At the revPBE level, AlGaN<sub>2</sub> (P3m1, no. 156) shows a volume per atom of 11 Å³ per atom.